| crystal | symmetry | system | functional | remark | result |
|---|---|---|---|---|---|
| molybdenum | Im-3m | kink in the [1-11]-oriented step on the (110) surface, unreconstructed, from the vicinal (17 14 -5) and (15 10 -3) surfaces with kinks 11.7 and 9.9 Å apart and terraces 9.1 and 8.7 Å wide, mean of its two sorts of kink | PBEsol | the same calculation in r2SCAN+rVV10 missed its lab check | kink formation energy 308 meV; mean distance between thermal kinks (estimated at 25 °C for independent kinks) 21000 nm; mean distance between thermal kinks (estimated at 200 °C for independent kinks) 260 nm; mean distance between thermal kinks (estimated at 400 °C for independent kinks) 27 nm |
| elemental rhodium | Fm-3m | kink in a close-packed, triangular-microfaceted step of type B bounding the (111) terrace, unreconstructed, from the vicinal (9 11 5) surface with kinks 6.7 Å apart and terraces 7.7 Å wide | LDA on rescaled PBEsol geometries | the same calculation in r2SCAN+rVV10 missed its lab check | kink formation energy 303 meV; mean distance between thermal kinks (estimated at 25 °C for independent kinks) 18000 nm; mean distance between thermal kinks (estimated at 200 °C for independent kinks) 230 nm; mean distance between thermal kinks (estimated at 400 °C for independent kinks) 25 nm |
| metallic silver | Fm-3m | kink in the [011]-oriented step on the (100) surface, unreconstructed, from the vicinal (29 -5 3) surface with kinks 11.5 Å apart and terraces 10.4 Å wide | PBEsol | the same calculation in r2SCAN+rVV10 missed its lab check; not converged with the slab's thickness or the k-mesh | kink formation energy 104 meV; mean distance between thermal kinks (estimated at 25 °C for independent kinks) 8.6 nm; mean distance between thermal kinks (estimated at 200 °C for independent kinks) 2.1 nm; mean distance between thermal kinks (estimated at 400 °C for independent kinks) 1.2 nm |
| copper | Fm-3m | kink in a close-packed, triangular-microfaceted step of type B bounding the (111) terrace, unreconstructed, from the vicinal (13 15 7) surface with kinks 8.8 Å apart and terraces 7.3 Å wide | PBEsol | the same calculation in r2SCAN+rVV10 missed its lab check; not converged with the slab's thickness or the k-mesh | kink formation energy 149 meV; mean distance between thermal kinks (estimated at 25 °C for independent kinks) 43 nm; mean distance between thermal kinks (estimated at 200 °C for independent kinks) 5.2 nm; mean distance between thermal kinks (estimated at 400 °C for independent kinks) 1.9 nm |
| platinum | Fm-3m | kink in the A-type step on the (111) surface, unreconstructed, from the vicinal (15 13 23) surface with kinks 12.5 Å apart and terraces 9.1 Å wide | RPBE on rescaled PBEsol geometries | the same calculation in r2SCAN+rVV10 missed its lab check; not converged with the slab's thickness or the k-mesh | kink formation energy 145 meV; mean distance between thermal kinks (estimated at 25 °C for independent kinks) 39 nm; mean distance between thermal kinks (estimated at 200 °C for independent kinks) 5.1 nm; mean distance between thermal kinks (estimated at 400 °C for independent kinks) 2.0 nm |
| TiN | Fm-3m | kink in the step along [010] on the (100) surface, unreconstructed, from the vicinal (21 -1 5) surface with kinks 10.5 Å apart and terraces 8.8 Å wide, mean of its two sorts of kink | RPBE on rescaled PBEsol geometries | the same calculation in r2SCAN+rVV10 missed its lab check; a single point with large forces left, so relaxing it would change the energy | kink formation energy 437 meV |